First-principles data

formula & symmetry & theory & static index of refraction (electronic only) & electronic part of the relative permittivity (ε$_{el}$) & index of refraction at 589 nm & birefringence Δn at long wavelengths & birefringence at 589 nm & Abbe number \\
\hline
LaBiGeO5 & No. 61 & r2SCAN shifted to the HSE06 gap + spin-orbit coupling & 2.01 & 4.06 & 2.07 & 0.018 & 0.019 & 27 \\